{"formula": "InGaZnO4 with an amorphous structure", "case": "Ga atom (bonded to 4 O; 2.89 Å from the defect) at an O vacancy (charge 0; the missing O was bonded to 2 Ga and 1 Zn; nearest metals In at 2.1 Å, Zn at 2.1 Å, Ga at 2.2 Å, Ga at 2.9 Å and In at 3.2 Å)", "xc": "DFT-r2SCAN", "remark": "such values missed their lab check; a learned potential made the glass", "⁷¹Ga quadrupole coupling constant (C_Q) [MHz]": 17.6, "quadrupole asymmetry parameter η": 0.80}